DFT results

We ran PBEsol ΔSCF on r2SCAN+rVV10 geometries on a surface Mo atom (bonded to 10 Mo, and to Ti of the adsorbate; level with the adsorbate-free surface's top heavy atom; one of 2 alike) beside the adsorbed product of the step TiCl2* → TiCl* + Cl* (earlier: TiCl4 dissociates at its bond to Cl, then the fragment gives Cl to the face) on pristine Mo(110) (surface coverage 0.89 nm⁻²) (remark: its lab check passed, but had no case like this; the product may have lower forms) and found that its Mo 3d5/2 XPS peak position on a Fermi-referenced binding-energy scale calibrated with one measured line is 227.50 eV and its Mo 3d5/2 core-level shift with respect to the substrate line is -0.40 eV.